Computed values

With WC, we obtain for ordered Na0.5Li0.5ScHf2O6 (Pm) (remark: doubtful: it includes the strain energy of another functional's geometry) a formation energy of -3.3 eV per atom. Calculations on ordered Zn3Ga0.5Al1.5O6 (Cm) with PBE+D4 (remark: doubtful: it includes the strain energy of another functional's geometry) yield a formation energy of -2.0 eV per atom. With PBE, we obtain for FeNi (R-3m) a formation energy of 0.0 eV per atom. With PBE, we obtain for Zr2HfPb3O9 (Cmmm) a formation energy of -2.5 eV per atom.